* Ru2PtNi in P3m1: PBE (remark: doubtful) ħω_p,c 5.344 eV
* FeIrNi2 in P-3m1, keeping the FeCoNi2 lattice: PBE ħω_p,c 3.676 eV, orientation-averaged ρλ product 6.056 10⁻¹⁶ Ω m², basal-plane ρλ 4.977 10⁻¹⁶ Ω m², ρ0 × λ (∥ c) 10.69 10⁻¹⁶ Ω m²
* FeCoNi2 in R-3m: PBEsol ħω_p,c 5.374 eV, orientation-averaged ρλ product 6.149 10⁻¹⁶ Ω m², basal-plane ρλ 5.181 10⁻¹⁶ Ω m², ρ0 × λ (∥ c) 9.812 10⁻¹⁶ Ω m²
* RhNi2 in P-3m1: PBEsol ħω_p,c 6.317 eV, orientation-averaged ρλ product 4.619 10⁻¹⁶ Ω m², basal-plane ρλ 4.370 10⁻¹⁶ Ω m², ρ0 × λ (∥ c) 5.213 10⁻¹⁶ Ω m²
* CrNbCN in P4/mmm, keeping the TiNbCN lattice: PBE ħω_p,c 5.334 eV, orientation-averaged ρλ product 10.27 10⁻¹⁶ Ω m², basal-plane ρλ 9.797 10⁻¹⁶ Ω m², ρ0 × λ (∥ c) 11.36 10⁻¹⁶ Ω m²
* L10 MnGa: PBE ħω_p,c 6.298 eV, orientation-averaged ρλ product 10.18 10⁻¹⁶ Ω m², basal-plane ρλ 11.36 10⁻¹⁶ Ω m², ρ0 × λ (∥ c) 8.433 10⁻¹⁶ Ω m²
* PtPdNi2 in I4/mmm, on the lattice of CoPdNi2: PBE ħω_p,c 5.812 eV, orientation-averaged ρλ product 5.370 10⁻¹⁶ Ω m², basal-plane ρλ 4.971 10⁻¹⁶ Ω m², ρ0 × λ (∥ c) 6.398 10⁻¹⁶ Ω m²
* FePt2Ni in P4/mmm, at 1.5 GPa: PBE ħω_p,c 5.658 eV, orientation-averaged ρλ product 8.393 10⁻¹⁶ Ω m², basal-plane ρλ 8.052 10⁻¹⁶ Ω m², ρ0 × λ (∥ c) 9.171 10⁻¹⁶ Ω m²